DFT results

* half-Heusler MgPdSb (space group F-43m): r²SCAN net magnetic moment 0.0 μB/atom
* MgPd5Te (space group P4/mmm, No. 123): GGA-PBEsol net magnetic moment 0.0 μB/atom
* CdSb-type ZnAs: r²SCAN net magnetic moment 0.0 μB/atom
* Pd5Si2 (space group C2/c, No. 15): r²SCAN net magnetic moment 0.0 μB/atom
* La2SI2 (space group R-3m): rev-vdW-DF2 net magnetic moment 0.0 μB/atom
* KGdS4 (space group P4/nbm, No. 125): r²SCAN net magnetic moment 0.0 μB/atom
* Ta2W3Re2 (space group I4/mmm, No. 139): r²SCAN net magnetic moment 0.0 μB/atom
* Sc2SiTe (space group P63/mmc, No. 194): r²SCAN net magnetic moment 0.0 μB/atom
* Lu2O3 (space group Ia-3): r2SCANh net magnetic moment 0.0 μB/atom
* PbBiO2Br (space group I4mm, No. 107): r2SCAN+rVV10 net magnetic moment 0.0 μB/atom
* Y2ThPd (space group Pnma, No. 62): r²SCAN net magnetic moment 0.0 μB/atom
* CaMg2Al2N4 (space group Cm, No. 8): HSE net magnetic moment 0.0 μB/atom